Simulation summary

PBEsol gives a slab model of the (001) surface of chromium monoboride (about 9 Å thick, with W for the outermost Cr) a work function Φ of 4.48 eV.
PBE predicts that a 2D slab of GeSiP2 has an ionization energy of 5.74 eV.
MACE-MPA-0 (machine-learned potential) predicts that Sc5InN6 in P-3m1, trigonal has a Voigt–Reuss–Hill shear modulus of 132.6 GPa, a Young's modulus (Voigt–Reuss–Hill average) of 320.8 GPa, a c11 of 395.3 GPa, a c12 of 100.4 GPa, a c13 of 80.78 GPa and a c33 of 350.4 GPa.
PBEsol predicts that NaLaO2 in R-3m has a lattice parameter along the a axis of 3.648 Å, a c-axis lattice parameter of 16.58 Å, a D_calc of 5.053 g/cm3, an average nearest-neighbor distance of 2.474 Å and a smallest interatomic separation of 2.425 Å.